Ta3TiC4 [Pm-3m] by PBEsol+DMFT => calculated Eg 0.00 eV
Ba2SrTa2O8 [R-3m] by PET-OMat-S+D3(BJ) (machine-learned potential) => lowest zone-center optical phonon frequency (negative if imaginary) -108.1 cm-1
Mn5HgS4Se2 [P3m1] by SevenNet-0 (machine-learned potential) => Hill shear modulus 4.99 GPa, Young's modulus (Voigt–Reuss–Hill average) 14.50 GPa, elastic stiffness coefficient c11 70.96 GPa, elastic stiffness coefficient c12 45.39 GPa, elastic stiffness coefficient c13 39.72 GPa, elastic stiffness coefficient c33 70.34 GPa
Zn4SeTe2S [Cm], -0.8% uniaxial strain along [001] by optB88-vdW => mh* (harmonic average over directions) 0.257 m0, total energy per atom referenced to zero strain 0.289 meV/atom, uniaxial tensile stress (negative in compression) -0.459 GPa